First-principles data

r²SCAN+SOC gives the Zr_i[0] defect in Zr5In3 in #193 (periodic cell with 32 atoms) a density of states within about 0.4 eV of the Fermi level of 0.938 states/eV per atom.
N12 predicts that the Nb_i[0] defect in Nb2VWC3 in #160 (periodic cell with 28 atoms) (remark: doubtful: a label or description may not fit the structure that was computed) has a density of states within about 0.4 eV of the Fermi level of 0.468 states/eV per atom.
revTPSS predicts that Sc substituting for Yb in Yb3PbO in Pm-3m (8.33% Sc) has a density of states within about 0.4 eV of the Fermi level of 0.297 states/eV per atom.
r²SCAN+rVV10 gives the Ta_V defect in NbVFe2 in #123 (1-in-8 replacement) (remark: doubtful) a density of states within about 0.4 eV of the Fermi level of 0.810 states/eV per atom, a spin polarisation near the Fermi level of 21.20 %, a net spin moment of the cell of 18.59 μB and a largest spin moment on one atom of 2.243 μB.
DFT-PBEsol predicts that FePd4 in #87 has a density of states within about 0.4 eV of the Fermi level of 1.067 states/eV per atom, a spin polarisation near the Fermi level of -32.06 %, a shear modulus (Hill average) of 70.58 GPa, a Young's modulus (Hill average) of 189.3 GPa, an elastic constant C11 of 278.5 GPa and an elastic constant C12 of 145.2 GPa.
DFT (r2SCAN) predicts that Heusler FeCo2Ge in #225 has a density of states within about 0.4 eV of the Fermi level of 0.242 states/eV per atom and a largest spin moment on one atom of 3.142 μB.
r²SCAN+SOC predicts that the Pd_Ca[0] defect in Ca2RhPdN in #123 (periodic cell with 40 atoms) has a density of states within about 0.4 eV of the Fermi level of 0.417 states/eV per atom.
DFT (r2SCAN) gives the Rh_Nb defect in Nb (1-in-32 replacement) a density of states within about 0.4 eV of the Fermi level of 1.263 states/eV per atom.
SG4 gives NaCl-type CdSe a density of states within about 0.4 eV of the Fermi level of 0.325 states/eV per atom.
DFT-PBEsol gives Sr2AuZn4Ge3 in C222 a density of states within about 0.4 eV of the Fermi level of 0.294 states/eV per atom.
HISS gives the Al_Zn[0] defect (next to 2 Al, 2 Mo and 6 Zn) in Mo2Zn9Al3 in #164 (periodic cell with 42 atoms) a density of states within about 0.4 eV of the Fermi level of 0.236 states/eV per atom.
r²SCAN+rVV10 predicts that ZrNb7Ni in #44 has a density of states within about 0.4 eV of the Fermi level of 1.020 states/eV per atom.
MVS gives the Ir_Mn defect in MnCo2Ge in #225 (Ir doping level: 12.5%) a density of states within about 0.4 eV of the Fermi level of 0.448 states/eV per atom, a spin polarisation near the Fermi level of -1.75 %, a net spin moment of the cell of 42.31 μB and a largest spin moment on one atom of 3.357 μB.
DFT (r2SCAN) predicts that La2PtAl6Si4 in #166 has a density of states within about 0.4 eV of the Fermi level of 0.266 states/eV per atom.
DFT (r2SCAN) predicts that the Vac_Pt[0] defect (next to 1 Fe, 7 Ni and 4 Pt) in FePt6Ni5 in #65 (periodic cell with 36 atoms) has a density of states within about 0.4 eV of the Fermi level of 0.816 states/eV per atom, a spin polarisation near the Fermi level of -53.63 %, a net spin moment of the cell of 30.09 μB and a largest spin moment on one atom of 3.463 μB.
HISS predicts that a neutral Ni vacancy (site 1 of 2) in Ni2AgCuAl6 in P3m1 (40-atom cell) has a density of states within about 0.4 eV of the Fermi level of 0.162 states/eV per atom.